Calculated properties

In experiments on undoped LiBr (NaCl structure, Fm-3m), the band gap is 7.95 eV. A neutral V$_\text{Li}$ center in lithium bromide (LiBr) (space group P6$_3$/mmc, No. 194) (48-atom host supercell) was studied in PBE, where its calculated widest DOS gap near the Fermi level E$_F$ equals 4.926 eV and its calculated energy gap between occupied and unoccupied states equals 0.000 eV.
Ge$_2$Sc$_2$Se$_2$Te$_3$ (space group Cm, No. 8) was studied in HSE06, where its calculated smallest direct gap equals 1.342 eV.
Within r2SCAN, a Br$_\text{Te}$ center (next to 3 Au and 1 In) in gold indium telluride (AuInTe$_2$) (space group R3m, No. 160) (1 out of 14) is found to have a doped-site bond distance d$_{avg}$, averaged over the 4 nearest neighbours of 3.218 Å and a relative change in volume per atom of 0.920 %.
Within GLLB-SC, gallium monosulfide (GaS) (space group P$\bar{6}$m2, No. 187) is found to have a direction-averaged hole mass m$_h$ (harmonic mean) of 0.530 m_0.
Within r2SCAN, PbSi4CGe4 (space group Imm2) is found to have an a of 3.778 Å, a lattice constant b of 3.915 Å and a unit-cell parameter c of 27.84 Å.
Within PBE+D3, Cd$_2$ZnS$_2$Se (space group Imm2, No. 44) is found to have a calculated widest DOS gap near the Fermi level E$_F$ of 1.135 eV and a calculated energy gap between occupied and unoccupied states of 1.135 eV.
Within PBEsol, the (110) facet of yttrium scandium nitride (YSc$_4$N$_5$) (space group I4/m, No. 87) (20.4 Å thick film) is found to have an average nearest-neighbor distance of 2.164 Å, a film thickness measured between the outermost atomic centers of 19.25 Å and a minimum atomic pair distance r$_{min}$ of 1.980 Å.
Within r2SCAN, Pb$_3$SSe$_2$ (space group I4/mmm, No. 139) is found to have a calculated widest DOS gap near the Fermi level E$_F$ of 0.641 eV and a calculated energy gap between occupied and unoccupied states of 0.641 eV.
Within PBEsol, Ba3SiO5 (space group I4/mcm) is found to have an average ε$_∞$ of 3.895, a directionally averaged long-wavelength refractive index of 1.974 and a birefringence (n$_e$ − n$_o$) of -0.015.
A neutral Si$_\text{Sn}$ center (next to 1 Si and 3 Sn) in tin silicide (Sn$_3$Si$_5$) (space group P1, No. 1) (Si-rich limit, 32-atom supercell) was studied in r2SCAN (remark: doubtful: it includes the strain energy of another functional's geometry), where its ΔE$_f$ equals 0.06 eV.
Within WC+SOC, zirconium titanium tin selenide (ZrTiSn$_2$Se$_8$) (space group P2/m, No. 10) is found to have a density of states within about 0.4 eV of the Fermi energy of 0.327 states/eV per atom.
An ultrathin sheet of titanium tin sulfide (TiSn$_2$S$_6$) (space group C2/m, No. 12) (2-layer-thick film) was studied in PET-OMAD-S+D3(BJ) (machine-learned potential), where its cleavage energy equals 0.61 J m-2.
vanadium cobalt nickel silicide (VCo$_2$NiSi$_2$) (space group P2$_1$/m, No. 11) was studied in PBEsol, where its formation energy equals -0.55 eV per atom.
An ultrathin sheet of MoSeTe was studied in PBEsol, where its direction-averaged hole mass m$_h$ (harmonic mean) equals 0.848 m_0.
Within PBE+D3(BJ), a Te$_\text{Bi}$ center in In$_2$SbBi (space group P4mm, No. 99) (1 out of 8) is found to have an a of 4.893 Å, a unit-cell parameter c of 4.783 Å, a doped-site bond distance d$_{avg}$, averaged over the 4 nearest neighbours of 3.032 Å and a relative change in volume per atom of 0.262 %.
Within PBEsol, In$_2$SbAs (space group P$\bar{4}$m2, No. 115) is found to have an atomic volume of 31.4 Å3/atom.
The (100) surface of InCu3O2 (space group P2) (13.6 Å film) was studied in PBEsol, where its surface energy γ equals 0.48 J m-2.
The (010) surface of NbVC (space group P21/m) (7.5 Å film) was studied in PBEsol, where its density of states within about 0.2 eV of the Fermi energy equals 0.800 states/eV per atom.
Within r2SCAN, Pb substituting for Bi in BiTaN2S (space group P-6m2) (16.7% Pb) is found to have a density of states within about 0.4 eV of the Fermi energy of 0.168 states/eV per atom.
TiSn$_2$GeO$_8$ (space group P$\bar{1}$, No. 2) was studied in GW (G0W0@PBE), where its calculated VBM–CBM gap equals 3.64 eV.
Within r2SCAN, a neutral V$_\text{Ge}$ center in GeSi$_3$ (space group R$\bar{3}$m, No. 166) (Si-rich limit, 32-atom supercell) is found to have a ΔE$_f$ of 3.54 eV.
Within PBE+D3(BJ), an ultrathin sheet of FeOCl-type titanium nitride iodide (2-layer-thick film) is found to have an average nearest-neighbor distance of 2.274 Å, a vertical height h between the lowest and highest atoms of 14.68 Å and an average layer-to-layer distance of 8.897 Å.
Within LDA, the CSi$_3$(11$\bar{2}$0) surface (space group R3m, No. 160) (8.2 Å thick film) (remark: doubtful: it includes the strain energy of another functional's geometry) is found to have a surface energy γ of 1.15 J m-2.
Within LDA, the SnSi$_5$C$_6$(10$\bar{1}$0) surface (space group P31m, No. 157) (4.8 Å thick film) (remark: doubtful: the gap is so narrow that the bands may be crossed or inverted) is found to have a calculated VBM–CBM gap of 0.12 eV.